At the DFT-HSE06 level, a vacant oxygen site near the boundary between amorphous Al$_{2}$O$_{3}$ and the (-201) face of β-phase Ga$_{2}$O$_{3}$ (1.1 Å from interface 1 in a-Al$_{2}$O$_{3}$, coordinated by 3 Al) (remark: one site in one model; shallow levels aren't counted; a lower structure may be missing) shows an equilibrium charge state for E$_{F}$ at E$_{V}$ of β-Ga$_{2}$O$_{3}$ of 2 e and a lowest-formation-energy charge state, E$_{F}$ at CBM of β-Ga$_{2}$O$_{3}$ of 0.00 e.